Simulation summary

[r²SCAN+rVV10] wurtzite ZnS in P63mc: formation energy = -1.0 eV per atom; vs experiment: ZnS (cubic, F-43m): formation enthalpy = -205.2 kJ/mol (298 K)
[r2SCAN meta-GGA] CaCu2Sn2 in C2/m: formation energy = -0.3 eV per atom
[r2SCAN meta-GGA] Be2 N2 Sr1 in I4/mcm: formation energy = -1.2 eV per atom
[HSE06 hybrid DFT] Ba2 Br2 O1 in Ibam: formation energy = -2.6 eV per atom